Calculated properties

Formula; Space group; Functional; Calculated E_gap [eV]
Sb2O3F3; R32; r2SCAN+rVV10; 0.00